Simulation summary

BaAlO(BO3) (Cccm) | Boltzmann equation in the hybrid HSE06 | share of the lattice thermal conductivity that is tunnelling between modes at 300 K by the Boltzmann equation in HSE06: 11.41 % | ratio of the best direction's lattice thermal conductivity to the worst's at 300 K by the Boltzmann equation in HSE06: 2.81 | lattice thermal conductivity in HSE06 at 300 K in the worst direction: 1.34 W/(m K) | mean width of the phonons, as a share of their frequency, at 300 K by the Boltzmann equation in HSE06: 2.58 % | mean lattice thermal conductivity at 300 K by the Boltzmann equation in HSE06: 2.50 W/(m K)
YSc3S6 (P21/m) | derived from AMSET without the carriers' screening of phonons (r2SCAN's bands fitted to HSE06's, with spin-orbit coupling), and from the phonons' Boltzmann equation (r2SCAN+rVV10) | peak figure of merit with electrons at 900 K for the lattice scaled from 300 K: 0.231